{"formula": "tetragonal AlTlCu2Se4", "sg": "#121", "xc": "SevenNet-0 (machine-learned potential)", "remark": "without LO-TO splitting", "highest optical phonon frequency at Γ [1/cm]": 329}
{"formula": "rhombohedral MoTa7", "sg": "#166", "xc": "PBEsol", "remark": "without LO-TO splitting", "highest optical phonon frequency at Γ [1/cm]": 193}
{"formula": "monoclinic CuLa4O7", "sg": "#12", "xc": "MACE-MPA-0 (machine-learned potential)", "remark": "without LO-TO splitting", "highest optical phonon frequency at Γ [1/cm]": 499}
{"formula": "tetragonal AgYBa2O4", "sg": "#123", "xc": "SevenNet-0 (machine-learned potential)", "remark": "without LO-TO splitting", "highest optical phonon frequency at Γ [1/cm]": 559}
{"formula": "orthorhombic In2LaO4", "sg": "#63", "xc": "SevenNet-0 (machine-learned potential)", "remark": "without LO-TO splitting", "highest optical phonon frequency at Γ [1/cm]": 397}
{"formula": "FeAl2B2", "sg": "P4/mbm", "xc": "SevenNet-0 (machine-learned potential)", "remark": "without LO-TO splitting", "highest optical phonon frequency at Γ [1/cm]": 965}
{"formula": "rhombohedral SnNi2PtSc4", "sg": "#166", "xc": "PBEsol", "remark": "without LO-TO splitting", "highest optical phonon frequency at Γ [1/cm]": 255}
{"formula": "trigonal AlIn5P4Sb2", "sg": "#156", "xc": "PET-OMAD-S (machine-learned potential)", "remark": "without LO-TO splitting", "highest optical phonon frequency at Γ [1/cm]": 422}